r2SCAN-D4//ωB97X-D3(BJ) run on gaseous NbF5(NHMe2), name: (dimethylamine)pentafluoroniobium (remark: not checked against measurements) finished: ionisation energy (vertical) = 11.09 eV, AIE (cation is a loosely bound fragment complex) = 8.81 eV, EA_adiab = 1.03 eV, vertical photodetachment energy of the anion = 1.56 eV
RPBE on rescaled rev-vdW-DF2 geometries run on Ga in place of one Ni atom 1.4 Å below the Al-terminated NiAl(100) surface (remark: the same calculation in rev-vdW-DF2 missed its lab check on pure metals; the clean slab may be magnetic; run without spin, though it may be magnetic; metastable, as the impurity lies over 1 eV lower away from the site) finished: reaction energy for substituting Ga for Ni, consuming GaH3(g) and releasing 3/2 H2(g) and ferromagnetic Ni(s) = 0.60 eV
r2SCAN on HSE06 geometries run on alpha-aluminum oxide, Zr–Y complex (Zr(Al)–Y(Al)), charge 0, spin 1/2, about C3 symmetry, nucleus: Al with 6 O at 1.82 to 1.99 Å, 2.91 Å from the atom with the most spin, mean of 3 alike (remark: the isotropic part lacks core polarization) finished: isotropic hyperfine parameter a for ²⁷Al = 5.55 MHz, ²⁷Al dipolar hyperfine coupling b (A_∥ = a_iso + 2b) = 0.46 MHz
PBEsol ΔSCF on HSE06 geometries run on Al2O3 on Si(001), Si atom (bonded to 1 H at 1.67 Å and 4 Si at 2.35 to 2.53 Å; bonded to the added H; 8.4 Å into the Si from the interface) at interstitial H (charge -1; 7.4 Å into the Si from the interface) in a stack (remark: atoms' shifts narrowly missed their lab check; one small model of the interface; the frozen core made Si's shifts 12% too large in test molecules) finished: Si 2p XPS chemical shift from the mean binding energy inside the defect-free silicon = -0.40 eV, initial-state contribution to the Si 2p core-level shift relative to the mean line position inside the defect-free Si = -0.40 eV, final-state shift ΔE_FS(Si 2p) from the mean line inside defect-free Si = 0.00 eV
r2SCAN meta-GGA run on elemental ruthenium in P6₃/mmc, Cl-O pair (Cl off-centre on a vacant Ru site and interstitial O), pair at 2.18 Å in a cell of 96 lattice sites, no bridging host atoms, 3 Ru in the first shell of Cl, 3 in that of O finished: excess relaxation volume of the pair over the two separated defects combined = -2.1 Å³, maximum displacement d_max of the host atoms = 0.16 Å, q_Bader(Cl) = -0.38 e, d_min(Cl-Ru) = 2.20 Å, off-center displacement of Cl = 0.81 Å, q_Bader(O) = -0.89 e
r2SCAN on r2SCAN+rVV10 geometries run on unsupported 6-cation-layer (111) slab cleaved from ferroelectric o-ZrO2 (Pca21), polarization along c, 1 OH⁻ added on the face P points toward and 1 H⁺ on the face it points away from, 2 Gd replacing Zr with 1 O vacancy per 46 Å² cell, dopants in the middle of the film (remark: not checked against measurements; the doped film is only metastable) finished: E_sol vs. Gd2O3 (bixbyite, consumed) and ZrO2 (monoclinic, released) = 0.171 eV per Gd
HSE06-D3(BJ)//r2SCAN+rVV10 run on H-terminated Ge(001)-(2×1) except at the reaction site, reaction SiH3Cl(g) → SiH3* + Cl* (dissociative adsorption; SiH3 goes to the Ge atom and Cl to the Sn atom) at the two atoms of one dimer (bare Ge and bare Sn), surface supercell of 2.56 nm² (remark: not checked against measurements) finished: E_ads before reaction (negative = bound) = -0.63 eV, E(product) − E(separated reactants) = -1.60 eV
RPBE//r2SCAN+rVV10 run on clean TiN(100) surface after uptake of 1.4 S atoms/nm², cell area 0.71 nm² (remark: a rebuilt layer, which a real surface needn't reach) finished: work function (WF) = 4.47 eV, shift in work function (ΔΦ) caused by the surface modification = 1.84 eV
RPBE//rev-vdW-DF2 run on reaction RhCp(CO)2* + O* → RhCp(CO)* + CO2* on Rh(211) precovered with 7.9 O per nm², A = 1.78 nm² (remark: the layer rearranges into a higher form than its reference, and a lower one may exist; an adsorbate's ring lies on the surface, and has nearly left its metal; the barrier may be too low, as DFT didn't follow the whole path) finished: E_a relative to separately adsorbed reactants = 1.32 eV
GGA-PBEsol run on La-doped Σ7 (321)[-111] symmetric tilt grain boundary in bcc Mo, area per solute atom of 0.93 nm² (remark: only its sign in r2SCAN was checked against measurements) finished: Rice-Wang ΔW_sep per solute, no solute migration to a better surface site after cleavage (< 0 embrittling) = -1.82 eV
HSE06 hybrid DFT run on 3C-silicon carbide in F-43m, Si-site vanadium, 3C polytype, charge -1, spin 1, about Td symmetry, nucleus: Si with 4 C at 1.89 Å, 5.34 Å from the atom with the most spin, mean of 12 alike (remark: the isotropic part lacks core polarization) finished: isotropic hyperfine constant a(²⁹Si) = -0.48 MHz, silicon-29 dipolar hyperfine coupling constant (A∥ − A_iso)/2 = -0.09 MHz
r2SCAN+rVV10 run on a shorted capacitor of tetragonal (P4mm) PbTiO3 (001) between Ir(001) electrodes, 16 cation planes thick, ending in TiO2 below and PbO above, fcc Ir strained to fit the film, abrupt single-domain model, polarized toward the top interface, planes counted from the interface that the polarization points away from (remark: not checked against measurements) finished: average Bader charge of the cations in cation plane 1 = 2.21 e, average Bader charge of the cations in cation plane 2 = 1.43 e, average Bader charge of the cations in cation plane 3 = 2.28 e, average Bader charge of the cations in cation plane 4 = 1.42 e, average Bader charge of the cations in cation plane 5 = 2.28 e, average Bader charge of the cations in cation plane 6 = 1.42 e
LAK on r2SCAN geometries run on amorphous oxide of In and Zn in the atomic ratio 2:1, O atom (bonded to 3 In and 1 Zn at 2.03 to 2.48 Å), melt-quench model no. 8, without defects (remark: such values missed their lab check; a learned potential made the glass) finished: C_Q(¹⁷O) = 2.29 MHz
HSE06 ΔSCF on r2SCAN geometries run on wurtzite GaN in P63mc, Cd on Ga's site next to interstitial Ga, charge 0, atom: Ga with 3 N at 1.93 to 2.07 Å, 5 Ga at 2.27 to 2.59 Å and 1 Cd at 2.71 Å, part of the defect (remark: such values missed their lab check, which had only other elements) finished: Ga 2p XPS chemical shift relative to the defect-free host = 0.09 eV
r2SCAN on HSE06 geometries run on α-quartz SiO2 in P3221, Hf on Si's site next to N on O's site, charge +1, spin 1, about C1 symmetry, nucleus: O with 2 Si at 1.60 to 1.62 Å, 2.62 Å from the atom with the most spin finished: C_Q(¹⁷O) = -4.80 MHz, Voronoi atomic spin population ρ = 0.039 electrons
LAK on r2SCAN geometries run on amorphous InGaZnO_x (In/Ga/Zn molar ratio 4/1/1), O atom (bonded to 2 In and 2 Ga at 1.84 to 2.50 Å), melt-quench model no. 6, without defects (remark: such values missed their lab check; a learned potential made the glass; the sign means little, as η is near 1) finished: C_Q(¹⁷O) = 3.50 MHz
optB86b-vdW on r2SCAN geometries run on molybdenum monocarbide in P-6m2, Au diffusion by exchange with a vacancy, at a Mo lattice site with a paired Mo vacancy, rich limits bounded by the pure elements or by spontaneously forming vacancies, no competing compounds included (remark: the same calculation in r2SCAN missed its lab check; diffusion in real samples may be far faster) finished: Q with thermal equilibrium vacancies (Mo-rich limit) = 8.65 eV, Q with thermal equilibrium vacancies (C-rich limit) = 8.20 eV
harmonic transition-state theory on RPBE//rev-vdW-DF2 run on Ir(acac)3* → Ir(acac)2* + acac* on Al-precovered Ir(211) (4.4 Al/nm²), 1.82 nm² cell, acac: acetylacetonate (remark: DFT didn't follow the whole path; may be too fast, as any rise to the separated fragments isn't counted; the reactant is unbound in this method, so this means little) finished: 200 °C forward rate constant, log10(k/s⁻¹) = 13.0, 300 °C forward rate constant, log10(k/s⁻¹) = 13.1, 400 °C forward rate constant, log10(k/s⁻¹) = 13.1
RPBE-D3(0) on r2SCAN+rVV10 geometries run on single H atom on suspended graphene containing a Stone–Wales defect (remark: r2SCAN+rVV10 missed the one such barrier measured; bonds of the sheet break open; the atom probably desorbs more easily than it passes; partly strain, at r2SCAN+rVV10's lattice constant) finished: E_a for sheet penetration from the landing site = 3.12 eV
DD-r2SCAN run on IGZO in P2/m, Li–Li complex (Li(Zn)–Li(Zn)), ordered cation arrangement, net magnetization 0 μB (q = 0), 1 μB (q = -1), local-minimum rather than ground-state structure for q = -1 finished: generalized coordinate change ΔQ, charge states 0/-1 = 7.11 amu^½ Å, ΔR_max between charge states 0 and -1 = 1.19 Å
r2SCAN meta-GGA run on Cl-on-Si substitution at the coincidence heterointerface of Pnma NiSi(010) and WC-prototype TaN(0001) with Ta termination, 1.42 nm² of interface per solute atom, surface cell ratio 5:19, relative rotation 7.4°, residual TaN strain 3.5% / -3% (remark: not checked against measurements; an idealized interface, with no sites tried inside the TaN) finished: solute segregation energy to the energetically preferred site from a substitutional site in bulk NiSi (negative if bound) = -1.39 eV
G0W0@ωB97X-D3(BJ)//ωB97X-D3(BJ) run on gaseous AlCl2(OPh), name: dichloro(phenoxo)aluminium finished: ionization energy of occupied level 1, counted from the highest, degenerate levels grouped = 8.7 eV
LAK on r2SCAN geometries run on amorphous InGaZnO_x (In/Ga/Zn molar ratio 5/1/3), In atom (bonded to 6 O; 2.71 Å from the defect) at interstitial H (charge +1; as a hydroxyl; nearest metals Zn at 2.6 Å, In at 2.6 Å, In at 2.7 Å, In at 2.7 Å and In at 2.8 Å) (remark: such values missed their lab check, which had only other elements; a learned potential made the glass) finished: ¹¹⁵In NQCC (C_Q) = -121 MHz
DD-PBE0 on HSE06 geometries run on carbon in Fd-3m, substitutional Hf (Hf(C)), charge +1, spin 1/2, about Cs symmetry, nucleus: C with 3 C at 1.46 to 1.53 Å and 1 Hf at 1.89 Å, with the most spin, mean of 2 alike finished: A_iso(¹³C) = 31.7 MHz, b(¹³C) (where A∥ = a + 2b) = 31.9 MHz, Voronoi atomic spin population ρ = 0.249 electrons